Computed values

According to r2SCAN+rVV10, O2 adsorption on TiN(111) carrying a complete F overlayer in the positions of the next N plane (molecular adsorption, coverage 1.08 nm⁻²) (remark: not checked against measurements; an idealized termination; a bond of the surface opens) has an energy of adsorption, negative when adsorption is favorable of -2.47 eV.
According to RPBE-D3//r2SCAN+rVV10, CF adsorbed on bare monoclinic ZrO2(-111) (coverage 0.75 per nm², intact) (remark: not checked against measurements; at best metastable, as a reacted form is lower in r2SCAN+rVV10; a bond of the surface opens) has an energy of adsorption, negative when adsorption is favorable of -2.29 eV.
According to rev-vdW-DF2, adsorbed SiH4 on the silicon-terminated (210) surface of HfSi (indexed with b < c < a) (remark: this method missed its lab check) has an Ead (negative = bound) of -1.21 eV.
At the RPBE//rev-vdW-DF2 level, N2H4 adsorbed on Mo(110) precovered with 5.3 Cl per nm² (1.12 nm² cell) (remark: the same calculation in rev-vdW-DF2 missed its lab check on clean surfaces) shows an Ead (negative = bound) of -0.49 eV and a shift in adsorption energy vs. the clean surface (positive if weaker) of 0.42 eV.
At the optB88-vdW//rev-vdW-DF2 level, SiH2Cl2 adsorbed on Si-terminated Mo3Si(110) precovered with 8.9 Si per nm² (1.35 nm² cell) (remark: the same calculation in rev-vdW-DF2 missed its lab check on clean surfaces) shows an Ead (negative = bound) of -0.55 eV.
At the rev-vdW-DF2 level, SiCl4/RhSi(011) (MnP-type, b < a < c setting, Si-terminated) with 10.1 F/nm² preadsorbed (periodic surface cell of 1.58 square nanometres) (remark: this method missed its lab check on clean surfaces; the surface itself rearranges; the layer rearranges into a lower form than its reference; the layer has a lower arrangement that the search missed; may include a further rebuilding of the surface) shows an Ead (negative = bound) of -0.47 eV and a shift in adsorption energy vs. the clean surface (positive if weaker) of -0.04 eV.
At the r2SCAN+rVV10//rev-vdW-DF2 level, Cu(hfac)(cod) adsorbed on Al-terminated θ-CuAl2(001) precovered with 15.9 Al per nm² (1.83 nm² cell, cod: 1,5-cyclooctadiene, hfac: hexafluoroacetylacetonate) (remark: the same calculation in rev-vdW-DF2 missed its lab check on clean surfaces; the surface itself rearranges) shows an Ead (negative = bound) of -3.08 eV.
According to r2SCAN+rVV10, XeF2/a-HfO2 (6.7 F nm⁻²) (molecular adsorption, coverage 0.84 nm⁻²) (remark: not checked against measurements; one small patch, and a learned potential made the glass; the surface is metastable, as it has a lower form; at best metastable, as a reacted form is lower in r2SCAN+rVV10) has an energy of adsorption, negative when adsorption is favorable of -1.12 eV.